DFT (r2SCAN) gives a Zn atom (with a share of the trapped electrons; neighbours O at 2.05, 2.14 and 2.26 Å; nearest metal Zn at 2.42 Å; 4.21 Å from the defect) at an O vacancy holding one H (charge -1; as H on metal; the missing O was bonded to 1 Ga and 2 Zn; nearest metals Ga at 1.7 Å, Zn at 2.0 Å, Zn at 2.3 Å, Zn at 2.8 Å and Ga at 3.6 Å) in amorphous gallium zinc oxide with an atomic Ga:Zn ratio of 1:1 (remark: not checked against measurements; a learned potential made the glass; it may ionize in a larger cell; metals trap two of the electrons; without the cell's charged background, about 0.2 eV higher per unit of positive charge; with the core hole its sign may differ) an initial-state chemical shift of the Zn 1s binding energy from its mean in the defect-free film of 0.44 eV and a defect-induced initial-state shift in the Zn 1s binding energy of the same atom of -0.17 eV.
DFT (r2SCAN) gives a Zn atom (bonded to 4 O; 3.94 Å from the defect) at an O vacancy with one H 2.4 Å away (charge -1; as H on metal; the missing O was bonded to 2 In and 2 Zn; the metals nearest to the vacant site are In at 1.8 Å, Zn at 2.2 Å, In at 2.4 Å, Zn at 2.4 Å and Zn at 3.5 Å) in amorphous indium zinc oxide with an atomic In:Zn ratio of 1:2 (remark: not checked against measurements; a learned potential made the glass; it may ionize in a larger cell; metals trap two of the electrons, and in HSE06 such forms are almost never as stable as charge +1; without the cell's charged background, about 0.2 eV higher per unit of positive charge; with the core hole its sign may differ) an initial-state chemical shift of the Zn 1s binding energy from its mean in the defect-free film of -0.23 eV and a defect-induced initial-state shift in the Zn 1s binding energy of the same atom of 0.07 eV.
DFT (r2SCAN) gives a Zn atom (bonded to 4 O and 1 H; to 4 O without the defect; 1.68 Å from the defect) at an O vacancy holding two H (charge 0; as two H on metals; the missing O was bonded to 4 Zn; nearest metals Zn at 1.9 Å, Zn at 1.9 Å, Zn at 2.3 Å, Zn at 2.4 Å and Zn at 3.1 Å) in amorphous indium zinc oxide with an atomic In:Zn ratio of 1:5 (remark: not checked against measurements; a learned potential made the glass; with the core hole its sign may differ) an initial-state chemical shift of the Zn 1s binding energy from its mean in the defect-free film of 0.34 eV and a defect-induced initial-state shift in the Zn 1s binding energy of the same atom of 0.37 eV.
DFT (r2SCAN) gives a Zn atom (bonded to 4 O; 3.49 Å from the defect) at an O vacancy with one H 2.6 Å away (charge -1; as H on metal; the missing O was bonded to 1 Ga and 2 Zn; the metals nearest to the vacant site are Zn at 1.4 Å, Zn at 1.5 Å, Zn at 1.8 Å, Ga at 2.5 Å and Zn at 2.9 Å) in amorphous Ga-Zn oxide (Ga:Zn = 1:5) (remark: not checked against measurements; a learned potential made the glass; it may ionize in a larger cell; metals trap two of the electrons, and in HSE06 such forms are almost never as stable as charge +1; without the cell's charged background, about 0.2 eV higher per unit of positive charge; with the core hole its sign may differ) an initial-state chemical shift of the Zn 1s binding energy from its mean in the defect-free film of 0.34 eV and a defect-induced initial-state shift in the Zn 1s binding energy of the same atom of -0.10 eV.